When hexagonal BeAlB4 (P6/mmm) is calculated with r2SCAN, the r.m.s. velocity on the Fermi surface is 13.96 10⁵ m/s.
We ran r2SCAN on rhombohedral Mg2NiCu3 (R-3m) and found that its atomic volume is 13.7 Å³/atom.
When tetragonal ScTiCu3 (I4mm) is calculated with r2SCAN, the highest magnetic moment on any atom is 0.61 μ_B, the Js is 0.17 T, the magnitude of the spin polarisation of the Fermi-level density of states is 2 % and the energy of the lowest non-ferromagnetic order relative to the ferromagnetic state is 5 meV per magnetic atom.
We ran r²SCAN+rVV10 on Cs2AgNbTe4 (C2) and found that its E_form is -0.81 eV atom⁻¹.
When monoclinic K2PrSbS4 (P2_1) is calculated with r²SCAN+rVV10, the atomic volume is 27.5 Å³/atom.
We ran r²SCAN+rVV10 on the orthorhombic Ti3Ru3AsP2(121) surface (Pnma) and found that its work function φ is 4.33 eV.
When the trigonal Ca4Zn2Te3(01-11) surface (P-3m1) is calculated with r²SCAN+rVV10, the work function φ is 2.92 eV.
We ran r2SCAN on orthorhombic La5Ni2Al3 (Cmcm) and found that its net spin moment is 0.00 μ_B/atom.
We ran r2SCAN on trigonal Fe7Ru2Si9 (P-3m1) (element: Fe) and found that its site-to-site spread in ⁵⁷Fe isomer shift (δ_max − δ_min) is 0.08 mm/s and its ⁵⁷Fe quadrupole splitting is 0.10 mm/s.
We ran r2SCAN on the tetragonal Ba4Pb3Ti4Nb4O24(001) surface (P-42m) and found that its surface energy σ is 0.86 J m-2.
We ran r²SCAN+rVV10 on NaB7PO2N7F2 (P-1) and found that its atomic volume is 12.3 Å³/atom.
We ran r2SCAN on CsCo2As2 (I4/mmm) and found that its calculated density is 6.20 g/cc, its energy above the lowest-energy combination of other phases is -34 meV/atom, its atomization energy per atom is 3.55 eV atom⁻¹ and its electronic DOS g(EF) is 0.35 per eV per atom.
We ran PBEsol on rhombohedral Y4CON2 (R-3m) and found that its rigidity modulus is 89 GPa and its Young's modulus is 221 GPa.
When SiB4O8 (C2) is calculated with DD-r²SCANH, the theoretical bandgap is 11.80 eV.
We ran a fit to the RPA's screening (on r²SCAN's bands) on ZnGa2SnP4 (I-4) and found that its reciprocal screening length is 1.23 Å⁻¹.
When triclinic MgNb6O16 (P1) (temperature: 300) is calculated with Boltzmann equation in PET-MAD, on a structure that the potential relaxed and DFT didn't, the proportion of lattice thermal conductivity due to interband phonon tunnelling at 300 K (Boltzmann transport, machine-learned interatomic potential) is 20.43 %, the relative contribution of four-phonon processes to the scattering of heat-carrying modes at 300 K, from the Boltzmann transport equation with a machine-learned potential is 4.2 %, the MFP below which phonons contribute 50% of κ_lat at 300 K (ML potential, BTE) is 17.0 nm, the κph(300 K) along a from Boltzmann transport with a machine-learned force field is 4.34 W/(m·K), the κL along b at 300 K (BTE, MLIP) is 4.42 W/(m·K) and the κph ∥ c (300 K, BTE, ML potential) is 3.99 W/(m·K).